Computed values

Bi2Sb2Te3(11-20) (R-3m), 8.7 Å film by MS-B86bl -> ionization potential 4.3 eV
AlPSSi (P3m1), ultrathin sheet, 1 layer by rVV10 (remark: doubtful) -> ionization potential 6.4 eV
tetragonal sodium thioantimonate(001) (P-421c), 10.8 Å film by r2SCAN+D3(BJ)-ATM -> ionization potential 6.5 eV
AlCOY(11-20) (R-3m), 3.4 Å film by DFT (PBEsol) -> ionization potential 3.4 eV
LiNaO2Zn(100) (C2/m), 15.8 Å film by r2SCAN meta-GGA -> ionization potential 4.2 eV
Cl4Cs2F2Mn(100) (I4/mmm), 6.9 Å film by r2SCAN meta-GGA -> ionization potential 6.9 eV
lithium azide (LiN3) (R-3m), (11-20) facet, 6.5 Å film by r2SCAN meta-GGA -> ionization potential 6.4 eV
Be2MgP2(11-20) (P-3m1), 7.3 Å film by HSEsol -> ionization potential 5.4 eV
K2NiF4-type C2S(100), 8.9 Å film by PBEsol+D3(BJ) -> ionization potential 4.1 eV
Ga2STe, ultrathin sheet by r2SCAN meta-GGA -> ionization potential 5.8 eV
AsHgP, (11-20)-oriented slab, about 9 Å thick (on the ordered crystal's own axes), with N for the outermost P by r2SCAN meta-GGA -> ionization potential 4.9 eV
B2C8HgN8 (P-3m1), ultrathin sheet, 1 layer by DFT-LDA -> ionization potential 9.6 eV
Lu2O5Ti(001) (Cmcm), 5.1 Å film by r2SCAN+D3(BJ)-ATM -> ionization potential 4.4 eV
Mg2O3Zn(100) (Cmc21), 4.9 Å film by HSE06 hybrid DFT -> ionization potential 6.2 eV
iridium tetrafluoride (IrF4) (Fdd2), (010) facet, 16.7 Å film by r2SCAN meta-GGA -> ionization potential 7.4 eV
Cd5OS4(100) (I-4m2), 6.1 Å film by DFT-LDA (remark: doubtful: the cells may differ in a second way, such as a distortion that only some of them made, so their differences needn't come from the stated change) -> ionization potential 5.7 eV
LaAuO3 (P21/m), (100) surface, 3.8 Å film by HSEsol -> ionization potential 5.1 eV
KNaRbSb(10-10) (P-3m1), 4.9 Å film by DFT (PBEsol) -> ionization potential 1.9 eV
O4RuTa(110) (I41md), 9.6 Å film by HSE06 hybrid DFT -> ionization potential 7.3 eV
CuPS (Pnma), (010) surface, 3.5 Å film by HSE03 (remark: doubtful: this k-mesh is coarse for a metal) -> ionization potential 5.6 eV
LiC2HO2(010) (P-1), 14.1 Å film by DFT-LDA -> ionization potential 6.6 eV
Cl6LiPbRb(11-20) (P312), 9.9 Å film by DFT (PBEsol) -> ionization potential 7.1 eV
Cs5CuBi2 (R-3m), (11-20) surface, 12.9 Å film by HISS+SOC -> ionization potential 2.0 eV
Pb4SSe3 (C2/m), (010) surface, 6.4 Å film by r2SCAN meta-GGA -> ionization potential 4.5 eV
Ni2SSe3, ultrathin sheet by rMS-RPBEl -> ionization potential 4.9 eV
NiAs-type magnesium selenide(10-10), 10.0 Å film by HSE06 hybrid DFT -> ionization potential 6.6 eV
BiSb3SeTe5, ultrathin sheet by r2SCAN meta-GGA (remark: doubtful) -> ionization potential 5.1 eV
Ga3Al2N2Sb3 (Cm), (010) surface, 7.7 Å film by DFT-LDA -> ionization potential 4.9 eV
scandium oxybromide (ScOBr) (Pmmn), ultrathin sheet, 1 layer by HSEsol -> ionization potential 8.1 eV
GeMg2O8Sn2(100) (C2/m), 15.0 Å film by HISS -> ionization potential 8.0 eV
CGe5Si4(11-20) (R3m), 7.6 Å film by DFT (PBEsol) -> ionization potential 4.7 eV
WMoVSe6 (Cm), sheet, 2 layers by r2SCAN meta-GGA -> ionization potential 5.3 eV